compound; system; method; remark; shift of the onset of the O K-edge absorption (relative to the same atom without the defect) [eV]; shift of the centroid of the O K-edge absorption (relative to the same atom without the defect) [eV]
amorphous phase of InGaZnO4 (3 K/ps quench); "O atom (neighbours Ga at 1.84 Å (which has 4 O), Zn at 1.94 Å (4 O), In at 2.14 Å (6 O); 3.08 Å from the defect) at an O vacancy (charge +2; the missing O was bonded to 1 Ga and 2 Zn; nearest metals Ga at 2.0 Å, Zn at 2.1 Å, Zn at 2.7 Å, Ga at 3.1 Å and Ga at 3.1 Å)"; LAK with a full core hole on r2SCAN geometries; "such values missed their lab check; a learned potential made the glass; the structure isn't a minimum in HSE06; includes a lasting rearrangement of the glass"; -0.44; -0.10